Within DFT (r2SCAN), BaY2Si3O10 (space group P21/m) is found to have a mean vibrational wavenumber of the Ba sublattice of 93 1/cm, a mean vibrational wavenumber of the Y sublattice of 192 1/cm, a mean vibrational wavenumber of the Si sublattice of 589 1/cm and a mean vibrational wavenumber of the O sublattice of 483 1/cm. Within DFT (r2SCAN), MgZnSeS (space group R3m) is found to have a mean vibrational wavenumber of the Mg sublattice of 258 1/cm, a mean vibrational wavenumber of the Zn sublattice of 145 1/cm, a mean vibrational wavenumber of the Se sublattice of 154 1/cm and a mean vibrational wavenumber of the S sublattice of 248 1/cm. Bi₂Ni (space group C2/m, no. 12) was studied in r2SCAN+rVV10, where its mean vibrational wavenumber of the Ni sublattice equals 154 1/cm and its mean vibrational wavenumber of the Bi sublattice equals 72 1/cm. Within r2SCAN+U, Li2Co(SO4)2 (space group P21/c) is found to have a mean vibrational wavenumber of the Li sublattice of 391 1/cm, a mean vibrational wavenumber of the Co sublattice of 190 1/cm, a mean vibrational wavenumber of the S sublattice of 694 1/cm and a mean vibrational wavenumber of the O sublattice of 519 1/cm. Within r2SCAN+rVV10, Ba₆PtS₅ (space group C2/m, no. 12) is found to have a mean vibrational wavenumber of the Ba sublattice of 88 1/cm, a mean vibrational wavenumber of the Pt sublattice of 60 1/cm and a mean vibrational wavenumber of the S sublattice of 177 1/cm. Bi₂BrO₄Sm (space group P4/mmm, no. 123) was studied in DFT (r2SCAN), where its mean vibrational wavenumber of the Sm sublattice equals 136 1/cm, its mean vibrational wavenumber of the Bi sublattice equals 112 1/cm, its mean vibrational wavenumber of the O sublattice equals 385 1/cm and its mean vibrational wavenumber of the Br sublattice equals 81 1/cm. CuNi₉O₁₀ (space group P1̄, no. 2) was studied in r2SCAN+U, where its mean vibrational wavenumber of the Cu sublattice equals 204 1/cm, its mean vibrational wavenumber of the Ni sublattice equals 230 1/cm and its mean vibrational wavenumber of the O sublattice equals 409 1/cm. Within DFT (r2SCAN), KLaO₃Pd (space group C2/m, no. 12) is found to have a mean vibrational wavenumber of the K sublattice of 135 1/cm, a mean vibrational wavenumber of the La sublattice of 135 1/cm, a mean vibrational wavenumber of the Pd sublattice of 189 1/cm and a mean vibrational wavenumber of the O sublattice of 360 1/cm. Within r2SCAN+rVV10, CaSnS2F (space group P4/nmm) is found to have a mean vibrational wavenumber of the Ca sublattice of 209 1/cm, a mean vibrational wavenumber of the Sn sublattice of 114 1/cm, a mean vibrational wavenumber of the S sublattice of 197 1/cm and a mean vibrational wavenumber of the F sublattice of 290 1/cm. sodium aurate (space group Cmcm, no. 63) was studied in DFT (r2SCAN), where its mean vibrational wavenumber of the Na sublattice equals 173 1/cm, its mean vibrational wavenumber of the Au sublattice equals 148 1/cm and its mean vibrational wavenumber of the O sublattice equals 435 1/cm. Within DFT (r2SCAN), RbSc(SeO3)2 (space group P63mc) is found to have a mean vibrational wavenumber of the Rb sublattice of 81 1/cm, a mean vibrational wavenumber of the Sc sublattice of 275 1/cm, a mean vibrational wavenumber of the Se sublattice of 261 1/cm and a mean vibrational wavenumber of the O sublattice of 408 1/cm. antiperovskite Nd3InN (space group Pm-3m) was studied in DFT (r2SCAN), where its mean vibrational wavenumber of the Nd sublattice equals 102 1/cm, its mean vibrational wavenumber of the In sublattice equals 92 1/cm and its mean vibrational wavenumber of the N sublattice equals 360 1/cm. LiLaO2 (space group P21/c) was studied in DFT (r2SCAN), where its mean vibrational wavenumber of the Li sublattice equals 404 1/cm, its mean vibrational wavenumber of the La sublattice equals 140 1/cm and its mean vibrational wavenumber of the O sublattice equals 334 1/cm. Within DFT (r2SCAN), CaGaGeNSr (space group P2₁/m, no. 11) is found to have a mean vibrational wavenumber of the Sr sublattice of 115 1/cm, a mean vibrational wavenumber of the Ca sublattice of 190 1/cm, a mean vibrational wavenumber of the Ga sublattice of 183 1/cm, a mean vibrational wavenumber of the Ge sublattice of 145 1/cm and a mean vibrational wavenumber of the N sublattice of 387 1/cm. Within DFT (r2SCAN), NiGe3P4 (space group I-42m) is found to have a mean vibrational wavenumber of the Ni sublattice of 213 1/cm, a mean vibrational wavenumber of the Ge sublattice of 189 1/cm and a mean vibrational wavenumber of the P sublattice of 319 1/cm. CaLiN (space group Pnma, no. 62) was studied in DFT (r2SCAN), where its mean vibrational wavenumber of the Li sublattice equals 433 1/cm, its mean vibrational wavenumber of the Ca sublattice equals 218 1/cm and its mean vibrational wavenumber of the N sublattice equals 368 1/cm. natroxalate (sodium oxalate) was studied in DFT (r2SCAN), where its mean vibrational wavenumber of the Na sublattice equals 191 1/cm, its mean vibrational wavenumber of the C sublattice equals 958 1/cm and its mean vibrational wavenumber of the O sublattice equals 489 1/cm. Within r2SCAN+U, Ba₃MoO₉Sn₂ (space group C2/m, no. 12) is found to have a mean vibrational wavenumber of the Ba sublattice of 110 1/cm, a mean vibrational wavenumber of the Sn sublattice of 220 1/cm, a mean vibrational wavenumber of the Mo sublattice of 245 1/cm and a mean vibrational wavenumber of the O sublattice of 377 1/cm. Within DFT (r2SCAN), BaO₈P₂Pd (space group R3̄, no. 148) is found to have a mean vibrational wavenumber of the Ba sublattice of 86 1/cm, a mean vibrational wavenumber of the Pd sublattice of 269 1/cm, a mean vibrational wavenumber of the P sublattice of 620 1/cm and a mean vibrational wavenumber of the O sublattice of 507 1/cm. Within DFT (r2SCAN), O₇TeThW (space group P2₁/c, no. 14) is found to have a mean vibrational wavenumber of the Th sublattice of 115 1/cm, a mean vibrational wavenumber of the W sublattice of 196 1/cm, a mean vibrational wavenumber of the Te sublattice of 186 1/cm and a mean vibrational wavenumber of the O sublattice of 442 1/cm. HgSe₃Zn₂ (space group Cc, no. 9) was studied in r2SCAN+rVV10, where its mean vibrational wavenumber of the Hg sublattice equals 61 1/cm, its mean vibrational wavenumber of the Zn sublattice equals 145 1/cm and its mean vibrational wavenumber of the Se sublattice equals 158 1/cm. Within DFT (r2SCAN), Ba2HfTiN4 (space group P4mm) is found to have a mean vibrational wavenumber of the Ba sublattice of 95 1/cm, a mean vibrational wavenumber of the Hf sublattice of 168 1/cm, a mean vibrational wavenumber of the Ti sublattice of 323 1/cm and a mean vibrational wavenumber of the N sublattice of 439 1/cm. BiGaSe₅Sr₂ (space group Cmc2₁, no. 36) was studied in r2SCAN+rVV10, where its mean vibrational wavenumber of the Sr sublattice equals 104 1/cm, its mean vibrational wavenumber of the Bi sublattice equals 82 1/cm, its mean vibrational wavenumber of the Ga sublattice equals 171 1/cm and its mean vibrational wavenumber of the Se sublattice equals 130 1/cm. Within DFT (r2SCAN), Ba₃NaO₆Pd (space group R3̄c, no. 167) is found to have a ⟨ω_ph⟩ of 256 1/cm, a Debye temperature Θ_D based on the mean phonon frequency ⟨ω⟩ of 491 K, a largest phonon band gap of 19 1/cm, a phonon zero-point energy E_ZP of 47.6 meV atom⁻¹ and an isochoric specific heat capacity (298 K) of 0.371 J/g·K. Within DFT (r2SCAN), AlB₂GaO₆ (space group R3̄, no. 148) is found to have a mean vibrational wavenumber of the Ga sublattice of 229 1/cm, a mean vibrational wavenumber of the Al sublattice of 407 1/cm, a mean vibrational wavenumber of the B sublattice of 917 1/cm and a mean vibrational wavenumber of the O sublattice of 570 1/cm. HfTe5 (space group Cmcm) was studied in r2SCAN+rVV10, where its ⟨ω_ph⟩ equals 104 1/cm, its Debye temperature Θ_D based on the mean phonon frequency ⟨ω⟩ equals 199 K, its largest phonon band gap equals 30 1/cm, its phonon zero-point energy E_ZP equals 19.3 meV atom⁻¹ and its isochoric specific heat capacity (298 K) equals 0.179 J/g·K. Within DFT (r2SCAN), Ba2PtH6 (space group Cmce) is found to have a mean vibrational wavenumber of the Ba sublattice of 87 1/cm, a mean vibrational wavenumber of the Pt sublattice of 76 1/cm and a mean vibrational wavenumber of the H sublattice of 974 1/cm. Cu2CdSnSe2S2 (space group C2) was studied in DFT (r2SCAN), where its mean vibrational wavenumber of the Cu sublattice equals 110 1/cm, its mean vibrational wavenumber of the Cd sublattice equals 97 1/cm, its mean vibrational wavenumber of the Sn sublattice equals 139 1/cm, its mean vibrational wavenumber of the Se sublattice equals 151 1/cm and its mean vibrational wavenumber of the S sublattice equals 257 1/cm. Na4Al3Ge3O12Cl (space group P-43n) was studied in DFT (r2SCAN), where its mean vibrational wavenumber of the Na sublattice equals 184 1/cm, its mean vibrational wavenumber of the Al sublattice equals 488 1/cm, its mean vibrational wavenumber of the Ge sublattice equals 306 1/cm, its mean vibrational wavenumber of the O sublattice equals 486 1/cm and its mean vibrational wavenumber of the Cl sublattice equals 125 1/cm. Within DFT (r2SCAN), O₈Sr₂Te₃ (space group C2/c, no. 15) is found to have a mean vibrational wavenumber of the Sr sublattice of 140 1/cm, a mean vibrational wavenumber of the Te sublattice of 171 1/cm and a mean vibrational wavenumber of the O sublattice of 402 1/cm. Sr3MnTiO7 (space group I4mm) was studied in r2SCAN+U, where its mean vibrational wavenumber of the Sr sublattice equals 143 1/cm, its mean vibrational wavenumber of the Mn sublattice equals 307 1/cm, its mean vibrational wavenumber of the Ti sublattice equals 321 1/cm and its mean vibrational wavenumber of the O sublattice equals 387 1/cm. Within r2SCAN+rVV10, CuGeLa₃Se₇ (space group P6₃, no. 173) is found to have a mean vibrational wavenumber of the La sublattice of 106 1/cm, a mean vibrational wavenumber of the Cu sublattice of 133 1/cm, a mean vibrational wavenumber of the Ge sublattice of 205 1/cm and a mean vibrational wavenumber of the Se sublattice of 142 1/cm.